- SiO2 [C2], +2% biaxial strain in the (001) plane: CHGNet 0.3.0+D3(BJ) (machine-learned potential) energy relative to the unstrained cell 4.204 meV/atom, mean in-plane stress, positive in tension 2.015 GPa
- Cu2GaAlO4 [P-3m1]: PBEsol lowest optical phonon at the zone centre (negative if imaginary) 60.93 cm⁻¹, mean electronic relative permittivity 5.787
- MoP [P6_3/mmc], initial structure: P63/mmc: PBEsol density of states within about 0.4 eV of the Fermi level 0.414 states/eV per atom
- Rh2Sb [Fm-3m]: r²SCAN bulk modulus 177 GPa
- KInTi2O6 [I-42m], at 4 GPa: PET-MAD-S 1.6 (machine-learned potential) volume 11.0 Å³/atom
- WReS2Se2 [P3m1]: r²SCAN+D3(BJ) formation energy -0.52 eV/atom
- TaNbP2 [Imm2]: r²SCAN formation energy -1.04 eV/atom
- SnGe3 [P-4m2], (110) in-plane biaxial strain of +2%: PBEsol volume 26.3 Å³/atom
- TaSeTe [P3m1]: LDA density of states within about 0.4 eV of the Fermi level 0.724 states/eV per atom
- Ga2TeSe [R3m]: PBE+D4 (remark: without LO-TO splitting) highest zone-center phonon frequency 290 cm-1
- NbCrN2 [P4/mmm]: MACE-MPA-0 (machine-learned potential) (remark: without LO-TO splitting) highest zone-center phonon frequency 445 cm-1
- Ge3Si [C2/m], +2% uniaxial strain parallel to [001]: LDA energy relative to the unstrained cell 3.682 meV/atom, uniaxial stress, positive in tension 2.740 GPa